Computed values

Calculations on Sc2MnTeO8 (Cmmm, No. 65) (AFM, alternating (001) planes) with r2SCAN meta-GGA yield an absorption edge at α = 10 μm⁻¹ of 2.850 eV, an optical reflectivity at a wavelength of 589 nm of 19.41 %, an index of refraction at 589 nm of 2.571, an optical extinction coefficient at a wavelength of 589 nm of 0.089, an index of refraction at 193 nm of 2.149 and an optical extinction coefficient at a wavelength of 193 nm of 1.172.